First-principles data

Formula	Case	Method	Remark	Piezoelectric coefficient d$_{33}$ [pm/V]	Piezoelectric coefficient d$_{31}$ [pm/V]	Piezoelectric coefficient d$_{15}$ [pm/V]	d33,f piezo coefficient of a clamped thin film (c-axis direction) [pm/V]
wurtzite AlN with Zn on 8.33% of the cation sites and Ti on 8.33% of the cation sites	stress-free, one quasi-random Al40Zn4Ti4N48 cell, single domain	r²SCAN+rVV10	this method missed its lab check	7.2	-2.7	-2.4	5.24